Computed values

Crystal	Space group	Theory	Heat of formation [eV atom⁻¹]
FRbSe2V2	P4/mmm	r2SCAN	-1.64